Computed values

Within Stillinger-Weber (force field), HgZn3STe3 in Amm2 is found to have a modulus of rigidity (Hill average) of 21.09 GPa, a polycrystalline Young's modulus (Hill) of 56.44 GPa, a ν_VRH of 0.338, an isotropic aggregate VP of 3.741 km s⁻¹, a S-wave velocity of the polycrystalline material of 1.852 km s⁻¹ and a θD from elastic constants of 205.3 K. Cd3ZnTe3Se in Cm, #8 was studied in DFT (PBEsol), where its modulus of rigidity (Hill average) equals 16.85 GPa, its polycrystalline Young's modulus (Hill) equals 45.12 GPa, its largest normal-mode wavenumber at the simulation cell's Brillouin-zone center equals 196.9 cm-1, its ΔE_mix vs. I-42m Cd3ZnTe4 and I-42m Cd3ZnSe4 equals 7.179 meV atom⁻¹, its ν_VRH equals 0.339 and its isotropic aggregate VP equals 3.442 km s⁻¹. Ag5Cu4 in Fmmm, #69 was studied in PET-MAD-S 1.6 (machine-learned potential), where its modulus of rigidity (Hill average) equals 32.54 GPa, its polycrystalline Young's modulus (Hill) equals 88.18 GPa, its ν_VRH equals 0.355, its isotropic aggregate VP equals 3.816 km s⁻¹, its S-wave velocity of the polycrystalline material equals 1.810 km s⁻¹ and its θD from elastic constants equals 247.3 K. Within PET-MAD-S 1.6 (machine-learned potential), Ba2Rh in P-3m1 is found to have a modulus of rigidity (Hill average) of 7.24 GPa, a polycrystalline Young's modulus (Hill) of 18.08 GPa, a c11 of 32.90 GPa, a c12 of 12.75 GPa, a c13 of 6.88 GPa and a c33 of 10.32 GPa.